{"formula": "MgHgZnTe3", "sg": "Cm", "xc": "SevenNet-0 (machine-learned potential)", "remark": "without LO-TO splitting", "top zone-centre optical mode [cm^-1]": 242}
{"formula": "CsAuClF2", "sg": "C2/m", "xc": "PET-MAD-S 1.6 (machine-learned potential)", "remark": "without LO-TO splitting", "top zone-centre optical mode [cm^-1]": 583}
{"formula": "La5CS4", "sg": "I4/m, tetragonal", "xc": "MACE-MPA-0 (machine-learned potential)", "remark": "without LO-TO splitting", "top zone-centre optical mode [cm^-1]": 240}
{"formula": "In5Te2Se2S", "sg": "R3m, rhombohedral", "xc": "GGA-PBEsol", "remark": "without LO-TO splitting", "top zone-centre optical mode [cm^-1]": 150}
{"formula": "BaRhPtIn2 intermetallic", "sg": "P4/nmm, tetragonal", "xc": "GGA-PBEsol", "remark": "without LO-TO splitting", "top zone-centre optical mode [cm^-1]": 197}
{"formula": "VNi intermetallic", "sg": "P4/mmm, tetragonal", "xc": "MEAM (force field)", "remark": "without LO-TO splitting", "top zone-centre optical mode [cm^-1]": 410}
{"formula": "MnCoPtGa", "sg": "F-43m", "xc": "GGA-PBEsol", "remark": "without LO-TO splitting", "top zone-centre optical mode [cm^-1]": 244}
{"formula": "ordered Mg0.5Hg0.5Te", "sg": "Pmn2_1, orthorhombic", "xc": "PET-MAD-S 1.6 (machine-learned potential)", "remark": "without LO-TO splitting", "top zone-centre optical mode [cm^-1]": 265}